Simulation summary

With HSE06 hybrid DFT, we obtain for AlGaPBi (Cc) a computed smallest direct gap of 1.150 eV.